Simulation summary

pristine W(110), surface W atom (bonded to 10 W, and to 3 C of the adsorbate; 0.1 Å above the adsorbate-free surface's top heavy atom) beside intact adsorbed Ru(EtCp)2, adsorbed at an areal density of 0.88/nm² by r²SCAN ΔSCF on r²SCAN+rVV10 geometries (remark: its lab check passed, but had no case like this; partly dissociated, with a bond stretched by over 18%) -> BE(W 4f7/2) relative to the Fermi edge with single-line experimental calibration 31.28 eV, W 4f7/2 core-level shift with respect to the substrate line -0.11 eV, initial-state W 4f7/2 chemical shift referenced to the substrate signal -0.07 eV, ΔBE_final(W 4f7/2) vs. substrate peak -0.04 eV
θ-alumina (C2/m, No. 12), aluminum-site magnesium (Mg_Al), charge +1, spin 1, on the Al site with 6 O at a mean 1.93 Å, about Cs symmetry by HSE06 -> sum of Al atomic spin populations -0.03 electrons, sum of Mg atomic spin populations -0.01 electrons, sum of O atomic spin populations 2.04 electrons
OH on clean TiC(100), undissociated, 0.82 molecules/nm² by rev-vdW-DF2 (remark: at best metastable, as a reacted form is lower in r2SCAN+rVV10) -> closest bonding distance of adsorbate O to surface Ti 1.85 Å
the gas-phase dissociative ionization e⁻ + InMe2(NC4H8) → InMe(NC4H8)⁺ + CH3 + 2 e⁻, ligand: pyrrolidino by CCSD(T)//ωB97X-D3(BJ) (remark: not checked against measurements) -> 0 K thermochemical threshold energy 8.79 eV
bixbyite indium oxide, vacancy–magnesium complex (v_In–Mg_In), first In site 6-coordinate by O, mean 2.18 Å, second In site 6-coordinate by O, mean 2.19 Å, spin-only moments 0 μB (charge -2) and 1 μB (charge -3), charge -2 in a higher-lying local minimum by r2SCAN (remark: one charge is never the lowest (negative U); a lower electronic state was found; the pair isn't bound at some charges; such values missed their lab check) -> reorganization energy in charge state -2, from the optimized geometry of charge state -3 1.09 eV
adsorbate-free monoclinic HfO2(-111), one impact of a neutral 25 eV Br atom, 0° incidence, aim 0.1 Å from the highest Hf atom, line of flight 1.69 Å from O at 0 Å and 0.10 Å from Hf at −0.9 Å relative to the top, T_slab = 0 K, at F_max on the projectile by r²SCAN molecular dynamics (remark: one trajectory, not a mean) -> force acting on the projectile 68.8 eV/Å, nearest-neighbour projectile–Hf separation dNN 1.66 Å, projectile position along the inward surface normal, with the highest host atom as zero -0.66 Å
In_i in amorphous Zn2SiO4, in charge state +3, mean value across supercells by DD-PBE0 on r²SCAN geometries (remark: not checked against measurements; a learned potential made the glass; a lower path may be missing) -> barrier to diffuse 10 Å from its lowest-energy site 3.10 eV
GaN(0001), with NH2 on three in four of the top Ga atoms and NH3 on the rest, O atom (in C2H3O2, which has no bond to the surface; bonded to C; accepting 2 H bonds from N; one of 2 alike) of reacted acetic acid (split into C2H3O2 (with no bond to the surface) and H (on N)), coverage 0.95 per nm² by PBEsol ΔSCF on r²SCAN+rVV10 geometries (remark: its lab check passed, but had no case like this; the slab has an unscreened polarization field; the slab's own field lowers the top's lines by roughly 0.2 eV against the substrate's; other products may be lower) -> BE(O 1s) relative to E_vac of the surface prior to adsorption (single-line experimental calibration) 534.87 eV
(Al, Nb) co-doped BaTiO3 perovskite (1 Al and 1 Nb on Ti sites per 8 f.u.), stress-free monoclinic Cm phase, most stable ordering found, pseudocubic frame with a ≤ b ≤ c by r²SCAN+rVV10 (remark: not checked against measurements; includes local shifts around the defects) -> average polar displacement of Ti along a 0.064 Å, average Ti polar off-centering along b 0.064 Å, average c-axis polar displacement of titanium atoms 0.103 Å
a-Ga-Zn-O (cation ratio Ga:Zn = 1:1), O atom (neighbours Ga at 1.86 Å (which has 4 O), Ga at 1.90 Å (4 O), Zn at 1.93 Å (4 O)), non-defective cell, melt-quench realization 7, spectrum broadened by 1 eV, photon energies calibrated using the experimental ZnO peak by LAK with a full core hole on r²SCAN geometries (remark: such values missed their lab check; a learned potential made the glass) -> leading-edge position of the O K-edge XAS at σ_abs = 0.25 Mb 532.69 eV, centroid energy of the O K-edge absorption spectrum between 528 and 548 eV 538.56 eV, energy position of peak 1 of 2 in the O K-edge X-ray absorption near-edge structure 535.0 eV, absorption peak position E_peak at the O K edge (peak 2 of 2) 537.9 eV
α-cristobalite SiO2(101) with OSiMe3 and OH coverages of 2.4 and 2.4 nm⁻², C atom (in a molecule with no bond to the surface; bonded to 3 H and C) of intact adsorbed BuNH2, adsorbed at an areal density of 0.61/nm² by PBEsol ΔSCF on r²SCAN+rVV10 geometries (remark: its lab check passed, but had no case like this; one of several forms of this termination) -> BE(C 1s) relative to E_vac of the surface prior to adsorption (single-line experimental calibration) 290.05 eV
reaction Rh(EtCp)(cod)* + O* → Rh(EtCp)* + cyclo[CH(O)CH2CH2CHCHCH2CH2CH]* on Rh(211), cod: 1,5-cyclooctadiene by r²SCAN+rVV10//rev-vdW-DF2 (remark: the same calculation in rev-vdW-DF2 missed its lab check; an adsorbate's ring lies on the surface, and has nearly left its metal; the barrier may be far too high, as the path may not begin at the reactant's lowest pose; only an estimate, as no saddle converged; the slab's lower magnetic state isn't used) -> activation energy relative to the separately adsorbed reactants 2.08 eV
amorphous In-Zn oxide (In:Zn = 2:1), O atom (bonded to 4 Zn; 3.66 Å from the defect) at interstitial H (charge +1; as a hydroxyl; nearest metals In at 2.6 Å, In at 2.7 Å, In at 3.0 Å, In at 3.1 Å and In at 3.1 Å) by r2SCAN (remark: not checked against measurements; a learned potential made the glass; includes a lasting rearrangement of the glass; without the cell's charged background, about 0.2 eV higher per unit of positive charge; with the core hole its sign may differ) -> O 1s BE shift (initial state only) vs. mean O BE of the defect-free film -0.04 eV, O 1s binding energy shift in the initial-state approximation, relative to the same atom without the defect -0.02 eV
ordered Hf0.5Zr0.5O2 (Pc, No. 7), hydrogen–lanthanum complex (H_i–La_Zr), polar orthorhombic phase, Hf and Zr in alternate (001) planes, charge -1, spin 1/2, about C1 symmetry, nucleus: Hf with 7 O at 2.06 to 2.23 Å, 3.37 Å from the atom with the most spin by DD-PBE0 on HSE06 geometries (remark: hardly checked against measurements for such a metal; this charge is never the stable one; the isotropic part lacks core polarization) -> ¹⁷⁷Hf isotropic hyperfine parameter a_iso 22.9 MHz, dipolar ¹⁷⁷Hf hyperfine coupling constant T (A∥ = a_iso + 2T) -0.89 MHz
Br_S-doped wurtzite CdS (P63mc, 2.78% of S sites, 5.5×10²⁰ cm⁻³), periodic doping with neutral atoms, cell held at the pristine r2SCAN+rVV10 size and shape by r2SCAN (remark: not checked against measurements) -> average linear lattice strain if the cell were allowed to relax 0.370 %, c-axis lattice strain upon cell relaxation 0.490 %, relative change in lattice parameter perpendicular to c at zero stress 0.310 %, dopant-induced linear strain normalized to dopant density 6.68 Å^3, computed bandgap variation arising from impurity-induced lattice strain alone -0.031 eV
Ni2Si (Pnma), Ti on Si's site, rich limits set by the pure elements or spontaneous vacancies, ignoring other compounds by optB86b-vdW on r²SCAN geometries (remark: not checked against measurements) -> defect formation energy of dissolved Ti, Ni-rich chemical potentials, bulk Ti reference -1.16 eV, defect formation energy of dissolved Ti, Si-rich chemical potentials, bulk Ti reference 0.45 eV